compound	case	theory	remark	result
Cl-Si(110) surface	reaction AsH3(g) + Cl* → AsH2* + HCl(g) (exchange with a surface group; the two bonds swap partners) at a surface Si atom, simulation box cross-sectional area: 1.25 nm2	transition-state theory on RPBE//r2SCAN+rVV10	not checked against measurements; includes the strain of a crowded layer	log10(r/s⁻¹) per free site from the gas at 1 Torr and 400 °C -29.9; log10(r/s⁻¹) per free site from the gas at 1 Torr and 600 °C -22.6; log10(r/s⁻¹) per free site from the gas at 1 Torr and 800 °C -18.0; log10(r/s⁻¹) per free site from the gas at 1 Torr and 1000 °C -14.8
α-cristobalite SiO2(101) with 4.9 single silanols per nm²	reaction O-Mo(NtBu)2(NMe2)* + H2O → O-Mo(NtBu)2(OH)* + HNMe2 (co-reactant's ligand exchange; following O-H* + Mo(NtBu)2(NMe2)2 → O-Mo(NtBu)2(NMe2)* + HNMe2; the grafted Mo is bonded to one O of the surface), 1.63 nm² cell	transition-state theory on RPBE//r2SCAN+rVV10	r2SCAN+rVV10 missed its lab check on barriers; the products lie above the transition state	log10(rate/s⁻¹) per free site from the gas at 1 Torr, 100 °C -5.5; log10(rate/s⁻¹) per free site from the gas at 1 Torr, 200 °C -4.2; log10(rate/s⁻¹) per free site from the gas at 1 Torr, 300 °C -3.2; log10(rate/s⁻¹) per free site from the gas at 1 Torr, 400 °C -2.6; base-10 logarithm of the rate constant (s⁻¹) at 100 °C, with the adsorbed state as the initial state 2.3; base-10 logarithm of the rate constant (s⁻¹) at 200 °C, with the adsorbed state as the initial state 4.3